Computed values

Crystal  Symmetry  Case  Method  Bulk elastic modulus [GPa]
hafnium platinum silicide (HfPt7Si8)  No. 6  -  MACE-MPA-0 (machine-learned potential)  171
cubic Laves phase NaPt2  -  P = 2.5 GPa  PBE  137
Al3PAsSb  No. 44  constrained to the Ga3PAsSb lattice  PBEsol  74
HfZrNbN3  P-3m1  -  PET-OMat-S (machine-learned potential)  257